hybrid DFT (HSE06) run on Co7IrNi2 [#12], (100) facet, slab thickness = 6.2 Å finished: total magnetic moment per atom = 1.64 μB per atom
DFT (r2SCAN) run on Nb2O8TiV [#65], (010) facet, slab thickness = 10.0 Å (remark: doubtful: the cells may differ in a second way, such as a distortion that only some of them made, so their differences needn't come from the stated change) finished: total magnetic moment per atom = 0.19 μB per atom
hybrid DFT (HSE06) run on IrNiO4 [#109] finished: total magnetic moment per atom = 0.14 μB per atom
DFT (PBEsol) run on Co5Fe [#65], (010) facet, slab thickness = 5.3 Å finished: total magnetic moment per atom = 1.87 μB per atom